substitutional B on the Si site near the a-SiO$_2$/a-InGaZnO$_4$ interface, model 2, 3.0 Å deep in a-SiO$_2$, measured from interface 1
functional: r2SCAN
remark: one site in one model; includes a wider rearrangement of the stack; the same calculation in HSE06 missed its lab check
defect level (0/-1) above E$_V$ of a-InGaZnO$_4$: 0.00 eV